{"compound": "IrCo2Pt (11-20)", "space_group": "R-3m", "system": "5.3 Å film", "method": "PBEsol+DMFT", "largest lasting moment of a d shell in the paramagnet [μB]": 1.503, "largest instantaneous moment of a d shell [μB]": 1.880, "mass enhancement of the quasiparticles": 2.866}
{"compound": "Cd4STe3", "space_group": "Pmm2", "system": "Sb_Te defect (site 2 of 2), 1 in 12", "method": "r²SCAN+rVV10", "remark": "doubtful", "substitution energy [eV]": 1.8}
{"compound": "Cd6Te4SSe", "space_group": "Cm", "method": "PET-OMat-S (machine-learned potential)", "transverse speed of sound in a polycrystal [km/s]": 1.579, "elastic Debye temperature [K]": 163.9}
{"compound": "Cd6SSe2Te3", "space_group": "P-4m2", "system": "neutral Cd-on-Te antisite (site 1 of 2), 24-atom cell", "method": "HSE06 hybrid DFT", "remark": "doubtful: the moment doesn't fit the electron count, so bands are partly filled on this k-mesh", "calculated widest gap near the Fermi level [eV]": 0.455, "calculated gap between filled and empty levels [eV]": 0.000, "net spin moment of the cell [μB]": 1, "largest spin moment on one atom [μB]": 0.112}
{"compound": "ZrTiSi2O8", "space_group": "I-4", "method": "HSE06 hybrid DFT", "calculated band gap [eV]": 4.1}
{"compound": "Ca2CdSb2", "space_group": "Cmc2_1", "method": "DFT-LDA", "remark": "doubtful: it includes the strain energy of another functional's geometry", "energy of formation [eV/atom]": -0.8}
{"compound": "Ca2MnGe2", "space_group": "C2/m", "system": "neutral H interstitial, 30-atom cell, from the pure elements", "method": "r2SCAN meta-GGA", "defect formation energy [eV]": -0.4}
{"compound": "Cd2SnSiO6", "space_group": "R3", "system": "neutral Vac_O defect (next to 1 Si), 40-atom cell, from the pure elements", "method": "r²SCAN+D3(BJ)", "defect formation energy [eV]": 4.4}
{"compound": "Au2Ag3", "space_group": "C2/m", "system": "neutral Au vacancy, 30-atom cell", "method": "HSEsol", "density of states within about 0.4 eV of the Fermi level [states/eV per atom]": 0.217}
{"compound": "Pt9CuZn2", "space_group": "P4/mmm", "system": "Au substituting for Zn, 25% Au", "method": "r2SCAN meta-GGA", "lattice constant a [Å]": 3.907, "lattice constant c [Å]": 11.67, "mean distance from the doped site to its 12 nearest neighbours [Å]": 2.796, "change in volume per atom [%]": 1.174}
{"compound": "MgCuAs", "space_group": "P6_3mc", "method": "PET-OMat-S (machine-learned potential)", "lowest optical phonon at the zone centre (negative if imaginary) [cm⁻¹]": 91.58}
{"compound": "Be17Ta2", "space_group": "R-3m", "system": "neutral Vac_Ta defect, 38-atom cell", "method": "TM", "density of states within about 0.4 eV of the Fermi level [states/eV per atom]": 0.180}
{"compound": "PaCl4", "space_group": "I41/amd", "system": "(001) surface, 5.6 Å film", "method": "r2SCAN meta-GGA", "largest spin moment on one atom [μB]": 1.130}
{"compound": "YRuGa", "space_group": "P-6m2", "system": "neutral Ga_Y defect, 36-atom cell", "method": "r²SCAN+SOC", "density of states within about 0.4 eV of the Fermi level [states/eV per atom]": 0.596}
{"compound": "Hf3TaFe4 (110)", "space_group": "P4/mmm", "system": "6.5 Å film", "method": "DFT (PBEsol)", "density of states within about 0.2 eV of the Fermi level [states/eV per atom]": 1.109, "largest spin moment on one atom [μB]": 0.872}
{"compound": "Hf4O2N3", "space_group": "Cm", "method": "r2SCAN meta-GGA", "density of states within about 0.4 eV of the Fermi level [states/eV per atom]": 0.212, "energy of mixing from Hf4O5 and Hf4N5 in the I4/m structure [meV/atom]": -132.2}